[HSE] CoB [Cmcm]: density of states within about 0.4 eV of the Fermi energy = 0.184 states/eV per atom
[r²SCAN-L] 1T-NbSe2, substitutional Ni on the Nb site (Ni_Nb), 11.1% Ni: density of states within about 0.4 eV of the Fermi energy = 0.538 states/eV per atom
[GGA-PBEsol] (110) NaCl-type SnSe surface, 12.6 Å film: average nearest-neighbor distance = 2.801 Å, extent of the slab's atomic coordinates along the surface normal = 10.45 Å, shortest interatomic distance d_min = 2.788 Å
[DSH] AlGa3N4 [Pmm2], substitutional C on the N site (C_N) (next to 1 Al and 3 Ga), 1 in 16 (remark: doubtful): calculated largest energy gap near the Fermi level = 1.683 eV; vs experimental value: Al0.25Ga0.75N (alloy): optical gap = 4.2 eV (film, nanostructure, 10 K, approximate absorption edge, waveguide layer in GaN quantum dot heterostructure, photoluminescence excitation)
[HSE] K2Pb2AsSb [P3m1], Ge substituting for Sb, 1 in 4: calculated largest energy gap near the Fermi level = 0.582 eV, calculated energy separation between the highest filled and lowest empty states = 0.000 eV
[N12] Zr3Hf4N8 [C2/m], substitutional Mo on the Zr site (Mo_Zr) (site 2 of 2), 1 in 6: density of states within about 0.4 eV of the Fermi energy = 0.272 states/eV per atom
[HSE] (001) pyrite-type GeN2 surface, 9.4 Å film: E_vac − E_VBM = 5.5 eV
[OFR2] Al2Ga5InN8 [C222], substitutional P on the N site (P_N) (next to 1 Al, 2 Ga and 1 In), 1 in 16 (remark: doubtful: it includes the strain energy of another functional's geometry): substitutional energy = 2.4 eV